| Crystal | Symmetry | Case | Method | Remark | Residual resistivity ρ_0 [μΩ·cm] | Specific residual resistivity of the defects ρ_0/c [μΩ cm per % of sites] |
|---|---|---|---|---|---|---|
| Ta | #229 | randomly distributed substitutional Rh on Ta sites, 12.0 defects per 100 lattice sites, static lattice, directionally averaged | PBEsol + Kubo-Greenwood | - | 33.2 | 2.8 |
| Rh | Fm-3m | randomly placed Mg atoms on Rh sites, 12.0 per 100 lattice sites, atoms at rest, averaged over directions | PBEsol + Kubo-Greenwood | - | 40.3 | 3.4 |
| CoSi2 (cobalt silicide) | #225 | randomly distributed substitutional Ni on Co sites, 17% of Co sites, equivalent to 5.8 per 100 total lattice sites, no thermal vibrations, isotropic average | LDA + Kubo-Greenwood on PBEsol geometries | the extrapolation to zero broadening is over 20% unsure | 3.5 | 0.60 |
| CuAl2 | I4/mcm | randomly placed Ti atoms on Al sites, 6.2 per 100 lattice sites, or 9% of the Al sites, atoms at rest, averaged over directions | PBEsol + Kubo-Greenwood | - | 63.6 | 10 |
| ZrN (zirconium nitride) | #225 | randomly distributed substitutional Ta on Zr sites, 6% of Zr sites, equivalent to 2.9 per 100 total lattice sites, no thermal vibrations, isotropic average | PBEsol + Kubo-Greenwood | spin-orbit coupling, which is left out, could raise it | 2.5 | 0.87 |
| Al3Sc | Pm-3m | randomly placed Ag atoms on Al sites, 5.8 per 100 lattice sites, or 8% of the Al sites, atoms at rest, averaged over directions | LDA + Kubo-Greenwood on PBEsol geometries | - | 33.5 | 5.8 |
| NiAl | Pm-3m | randomly placed Cl atoms on Ni sites, 2.8 per 100 lattice sites, or 6% of the Ni sites, atoms at rest, averaged over directions | LDA + Kubo-Greenwood on PBEsol geometries | - | 44.9 | 16 |